ZrW4Mo5 [P4/mmm] | r2SCAN meta-GGA | volume: 16.3 Å3/atom
InF2 [No. 12] | r2SCAN shifted to the HSE06 gap | refractive index extrapolated to infinite wavelength: 1.81 | electronic part of the relative permittivity (ε_el): 3.27 | refractive index at 589 nm: 1.87 | birefringence in the long-wavelength limit: 0.204 | 589 nm birefringence: 0.272 | Abbe's number: 17